DFT results

Within PBE, monoclinic LaYTaNbO₈ [C2, monoclinic] is found to have an E_mix (ref. LaYNb₂O₈ and LaYTa₂O₈, both C2) of 0.996 meV per atom.